DFT results

## bare TiN(100) vs. a-SiO2, σ(OH) = 4.1 nm⁻², initial uptake of bis(tert-butylimido)bis(dimethylamido)molybdenum after the inhibitor acetic acid (100 Pa; a layer with a one-molecule gap in each cell wherever it stays), under 10 Pa of precursor
transition-state theory on r2SCAN+rVV10 (no better than guessing on published processes) results
remark: this method missed its lab check on sticking probabilities; first steps on ideal surfaces, not a film's selectivity; one patch of a glass that a learned potential made; the limits are for a further step that takes 1 s or no time; the slab has a lower form; this approach missed its lab check on selectivity; uptake on SiO2 is rough; uptake on TiN(100) may be too low
lower-bound estimate of the decadic logarithm of the uptake-rate ratio of TiN(100) to SiO2 at 250 °C: -22.0
upper end of the estimated range of log10 of the TiN(100)-to-SiO2 uptake rate ratio at 250 °C: -20.9